Simulation summary

4H-SiC, doped with 10^17.55 cm⁻³ Al, grown at 1500 °C with anion share 0.8
functional: our DFT code (r2SCAN)
remark: an upper limit
log10 of the compensating charge density in e/cm³: 12

SnS, doped with 10^18.5 cm⁻³ Tl, grown at 300 °C with anion share 1 and 10^−2 bar of hydrogen, annealed at 250 °C
functional: our DFT code (r2SCAN)
remark: hydrogen from H2 or its compound with the anion, whichever gives it the lower chemical potential; an upper limit
log10 of the compensating charge density in e/cm³: 12

as-grown Si:Ga (Ga concentration 10^19.5 cm⁻³, growth at 1100 °C)
functional: our DFT code (r2SCAN)
remark: an upper limit
log10 of the compensating charge density in e/cm³: 12

GaAs:Be ([Be] = 10^18.85 cm⁻³, growth temperature 480 °C, anion share 0.45)
functional: VASP (PBEsol)
remark: an upper limit
log10 of the compensating charge density in e/cm³: 12

Ge_(1−x)Si_x (x = 10%) doped with 10^20.47 cm⁻³ Ga and grown at 400 °C
functional: HSE (25% exact exchange in Si, 33% in Ge) defect energies with mass action
remark: an upper limit
log10 of the compensating charge density in e/cm³: 12

as-grown Ge:Cd (Cd concentration 10^18 cm⁻³, growth at 900 °C)
functional: VASP (PBEsol)
remark: an upper limit
log10 of the compensating charge density in e/cm³: 12

beryllium-doped BAs with a dopant concentration of 10^16.3 cm⁻³, annealed at 900 °C after growth at 900 °C, an anion share of 0.15 and a hydrogen partial pressure of 10^−3 bar
functional: VASP (PBEsol with hybrid band edges)
remark: an upper limit
log10 of the compensating charge density in e/cm³: 12

MoSe2 with 30% MoTe2, doped with 10^20.6 cm⁻³ Nb, grown at 800 °C with anion share 0.6
functional: VASP (PBEsol with hybrid band edges)
remark: an upper limit
log10 of the compensating charge density in e/cm³: 12